First-principles data

1. chalcopyrite CuGaSe2 (space group I-42d), (110) surface, 7.9 Å film: HSE E<sub>vac</sub> − E<sub>VBM</sub> 5.84 eV
2. BiSb5Se2Te7 (space group Cm), sheet, 1 layer: HSE06@PBE (remark: doubtful) E<sub>vac</sub> − E<sub>VBM</sub> 5.29 eV